Task: estimate the Boltzmann equation in PET-MAD, on a structure that the potential relaxed and DFT didn't result for B₅As₄P [#82] (temperature: 300).
Answer: relative coherence contribution to the lattice thermal conductivity at 300 K (BTE, machine-learned potential) 0.04 %, 4-phonon scattering normalised by total scattering for heat-transporting modes at 300 K (phonon Boltzmann equation, MLFF) 7.4 %, Λ at κ_cum/κL = 0.5 (MLP-based phonon BTE, 300 K) 511.8 nm, phonon thermal conductivity along a at 300 K from the BTE with MLIP force constants 256.98 W m⁻¹ K⁻¹, lattice thermal conductivity κb at 300 K from BTE calculations with an ML potential 256.98 W m⁻¹ K⁻¹ and c-axis lattice thermal conductivity at 300 K from the Boltzmann transport equation with a machine-learned potential 260.47 W m⁻¹ K⁻¹

Task: estimate the Boltzmann equation in r2SCAN result for RhAsSe [#198] (temperature: 300).
Answer: average κL at 300 K (BTE, r2SCAN) 26.61 W m⁻¹ K⁻¹, smallest eigenvalue of the κL tensor at 300 K (r2SCAN-BTE) 26.61 W m⁻¹ K⁻¹, anisotropy factor κ_lat(max)/κ_lat(min) at T = 300 K from the BTE with the r2SCAN meta-GGA 1.00, average phonon linewidth-to-frequency ratio at 300 K from the Boltzmann transport equation with r2SCAN 0.16 % and coherence fraction κC/(κP + κC) at 300 K from r2SCAN BTE calculations 0.60 %